With revPBE, we obtain for Al2PAs (space group Pm) an electron effective mass of 0.32 m_e.
With DFT (LDA), we obtain for GaAl$_{5}$P$_{3}$As$_{3}$ (space group P3m1, trigonal) (+1% (0001) biaxial strain) an electron effective mass of 0.35 m_e.
With DFT (LDA), we obtain for CuAu-ordered GaAlAs$_{2}$ (remark: doubtful) an electron effective mass of 0.14 m_e.
Calculations on B$_{4}$N$_{3}$As (space group P$\bar{6}$m2, hexagonal) (same cell size and shape as B$_{4}$N$_{3}$P) with WC yield an electron effective mass of 0.10 m_e.
Calculations on SnGeO$_{4}$ (space group C2/m, monoclinic) (same cell size and shape as SnSiO$_{4}$) with DFT-PBEsol yield an electron effective mass of 0.45 m_e.
With WC, we obtain for 15R-carborundum (uniaxial strain ε = +1% along [0001]) an electron effective mass of 0.35 m_e. When unstrained SiC (15R, R3m) is measured, the electron mass is 1 m_e.
Calculations on Ca$_{5}$CdO$_{6}$ (space group Cm, monoclinic) (uniaxial strain ε = +1.5% along [100]) with DFT-PBE yield an electron effective mass of 0.43 m_e.
With rev-vdW-DF2, we obtain for Na$_{3}$BN$_{2}$ (space group P2$_{1}$/c, monoclinic) (+1.6% equibiaxial strain in (100), other strain components zero) an electron effective mass of 0.45 m_e.
With PBE+D3(BJ), we obtain for PbZrO$_{2}$Br$_{2}$ (space group P4mm, tetragonal) an electron effective mass of 1.22 m_e.
With DFT-PBEsol, we obtain for Ba2PbTiO6 (space group Pmm2) (-3.6% uniaxial strain along [100], other dimensions held) an electron effective mass of 0.28 m_e.
With DFT-PBE, we obtain for MgZnSe$_{2}$ (space group R$\bar{3}$m, rhombohedral) (uniaxial strain ε = +2% along [0001]) (remark: doubtful: the gap is so narrow that the bands may be inverted) an electron effective mass of 0.21 m_e.
Calculations on Y2InGaO6 (space group P-6m2) (+2% uniaxial strain along [1-100], other dimensions held) with WC yield an electron effective mass of 0.36 m_e.
Calculations on MgCdHgSe$_{3}$ (space group P3m1, trigonal) (+1.6% (11$\bar{2}$0) biaxial strain) with mBJ yield an electron effective mass of 0.15 m_e.
With DFT-r2SCAN, we obtain for K$_{2}$TeOF$_{4}$ (space group Cmcm, orthorhombic) an electron effective mass of 1.60 m_e.
With DFT-r2SCAN, we obtain for In$_{2}$GaAlO$_{6}$ (space group Cm, monoclinic) (-1.2% (100) biaxial strain) an electron effective mass of 0.26 m_e.
With DFT (LDA), we obtain for MnTi$_{2}$SnO$_{6}$ (space group R3, rhombohedral) (remark: doubtful) an electron effective mass of 2.26 m_e.